Calculated properties

Calculations on tetragonal Y4Pd4AlBi (space group P4/m, #83) (+3% [100] uniaxial strain) with PBE yield a DOS near E_F (about ±0.2 eV) of 0.601 states/eV per atom and a uniaxial stress (tension positive) of 2.047 GPa.